Calculated properties

| Formula | Space group | Theory | Relative energy of the chalcopyrite form by the RPA [meV per atom] | Absolute RPA energy difference from the chalcopyrite form [meV per atom] |
|---|---|---|---|---|
| RbScTe2 | #166 | the RPA on a second structure type (on r²SCAN's orbitals) | 214 | 214 |
| 3R-AgInO2 | - | the RPA on a second structure type (on r²SCAN's orbitals) | 245 | 245 |
| CaMgS2 | #166 | the RPA on a second structure type (on r²SCAN's orbitals) | 181 | 181 |
| TlAgO2 | #166 | the RPA on a second structure type (on r²SCAN's orbitals) | 160 | 160 |